Within r2SCAN+rVV10, a surface W atom (bonded to H and 10 W; level with the adsorbate-free surface's top heavy atom; one of 2 alike) beside reacted HI (split into I (on W) and H (on W)) on adsorbate-free W(110) (adsorbate coverage of 0.88 per nm²) (remark: other products may be lower) is found to have a bond length W-H of 1.89 Å, a shortest bond length W-W of 2.69 Å and a longest bond length W-W of 3.17 Å.